Calculated properties

- reaction of the HF₂⁻ anion with SiF₃–N(CH₃)SiH₃ (model compound for SiCN) that cleaves the Si–N linkage in water, associative attack at 1 molar etchant, with 3 more water molecules included explicitly: r2SCAN-D4/SMD//B3LYP-D4 (remark: this method missed its lab check) ΔG(separated reactants → reactant complex) at 25 °C 23.0 kJ mol⁻¹, Gibbs free energy of the first transition state (Si-F bond formation) relative to the separated reactants at 25 °C 27.8 kJ mol⁻¹, ΔG(INT1, adduct) at 25 °C relative to separated reactants -12.8 kJ mol⁻¹, ΔG‡(TS2, H transfer) measured from the separated reactants at 25 °C -7.9 kJ mol⁻¹, ΔG(separated reactants → adduct Int2) at 25 °C -28.7 kJ mol⁻¹, free energy of the Si–O bond-forming transition state TS3 relative to the isolated reactants at 25 °C -19.5 kJ mol⁻¹
- aqueous cleavage of the Si-Si bond of SiF3-SiH2BH3⁻ (a cluster model of boron-doped silicon) by F⁻, associative attack at 1 molar etchant, with 3 more water molecules included explicitly: DLPNO-CCSD(T)/CBS//B3LYP-D4 plus ωB97M-V/SMD solvation (remark: this method missed its lab check; continuum solvation is poor at so high a charge) ΔG(separated reactants → reactant complex) at 25 °C 42.0 kJ mol⁻¹, Gibbs energy of the addition intermediate at 25 °C measured from the isolated reactants 18.6 kJ mol⁻¹, Gibbs energy of the second transition state relative to the separated reactants (Si-O forms, Si-Si breaks and H transfer, 25 °C) 140.1 kJ/mol, ΔG(separated reactants → product complex) at 25 °C -106.7 kJ mol⁻¹
- aqueous cleavage of the Ti-N bond of Ti(OOH)(OH)2-NHTi(OH)3 (a cluster model of titanium nitride in peroxide) by H2O2 (keeping its O-O bond), 3 extra explicit H2O, [etchant] = 1 M, incoming ligand coordinates to the metal first: ωB97M-V/C-PCM//B3LYP-D4 (remark: this method missed its lab check; includes the metal's uptake of water; the metal may hold too few waters; forms with a further bridge, which can be much lower, were left out) ΔG(separated reactants → reactant complex) at 25 °C -3.1 kJ mol⁻¹, Gibbs free energy of the first transition state (Ti-O bond formation) relative to the separated reactants at 25 °C 17.4 kJ mol⁻¹, Gibbs free energy of the first intermediate (bond intact, new non-water ligand on the metal) relative to the separated reactants at 25 °C 2.9 kJ mol⁻¹, G(INT2) − G(separated reactants) at 25 °C (bond intact, new non-aqua ligand on the metal) -41.1 kJ mol⁻¹, ΔG(separated reactants → H-transfer TS3) at 25 °C -33.3 kJ mol⁻¹, G(INT3) − G(separated reactants) at 25 °C with the bond intact and a new non-water group bound to the metal -68.3 kJ mol⁻¹
- the aqueous oxidation of the Si-Si bond of SiHF-Si on an edge of a ten-atom cage cut from silicon and capped with H, as on a (100) face (a cluster model of silicon) by peracetic acid with HF, 3 further explicit waters, etchant at 1 mol/L, its parts already together, multistep oxidation: ωB97M-V/C-PCM//B3LYP-D4 (remark: this method missed its lab check) ΔG(separated reactants → reactant complex) at 25 °C 20.5 kJ mol⁻¹, Gibbs energy of the addition intermediate at 25 °C measured from the isolated reactants 57.4 kJ mol⁻¹, G(TS2) − G(separated reactants) for Si–O bond making, Si–Si and O–O bond breaking and H transfer at 25 °C 84.0 kJ mol⁻¹, ΔG(separated reactants → product complex) at 25 °C -483.4 kJ mol⁻¹